MgZn5Se4Te2 in P31m was studied in PET-OMat-S+D3(BJ) (machine-learned potential), where its lowest zone-center optical phonon frequency (negative if imaginary) equals 42.76 cm-1, its average lattice thermal conductivity at 300 K equals 8.204 W m-1 K-1, its κL perpendicular to c at 300 K equals 8.345 W m-1 K-1, its phonon thermal conductivity along the c-axis at 300 K equals 7.921 W m-1 K-1 and its average κL at 300 K (isotopically pure) equals 8.463 W m-1 K-1.

Au2 Ba1 Sb2 in P21/m was studied in DFT (r2SCAN), where its ΔHf equals -0.67 eV/atom.

Cd2 Mg1 S6 Zn3 in P1 was studied in DFT (r2SCAN), where its ΔHf equals -1.04 eV/atom.

La1 Pt1 Sn1 in P-6m2 (-1.2% biaxial strain parallel to (11-20)) was studied in DFT (PBEsol), where its calculated band gap Eg equals 0.00 eV.

O6 Ru2 Sr1 in P-31m (+2.25% [1-100]/[0001] shear strain) was studied in DFT (LDA), where its energy relative to the unstrained structure equals 0.935 meV atom⁻¹ and its shear stress σs equals 1.019 GPa.

Within DFT (r2SCAN), Cd2 Hg1 S1 Te2 in I-4m2 (remark: without LO-TO splitting) is found to have a highest Γ-point phonon frequency of 227 cm-1.

Within PET-OMat-S (machine-learned potential), Cr1 N3 Y2 in C2/m is found to have an average volume per atom of 13.0 Å³/atom.

Within DFT (PBEsol), Ge1 Si5 in Imm2 (at a pressure of 4 GPa) is found to have a calculated minimum direct energy gap of 0.847 eV.